formula & system & method & remark & adsorption energy of the reacted state relative to the gas-phase molecule (negative if exothermic) [eV] \\
\hline
SiCl$_{2}$ on the 2×1 Si(100) surface, each dimer half OH- and half H-terminated, with the OH ends all on one side of the row & coverage 0.85 per nm², reacted: SiOHCl2 (with OH from the surface, on Si) & HSE06-D3//r2SCAN+rVV10 & not checked against measurements; other products may be lower & -2.77 \\
HfCp2Me2 adsorbed on dried amorphous SiO2, with strained, exposed Si and 1.4 free OH per nm² & coverage 0.69 per nm², reacted: split into HfC11H13 (on O) and CH3 (on Si), 1 Hf-C bond opened & ωB97M-V//r2SCAN+rVV10 & the same calculation in r2SCAN+rVV10 missed its lab check; one small patch, and a learned potential made the glass; the surface is metastable, as it has a lower form; other products may be lower & -4.20 \\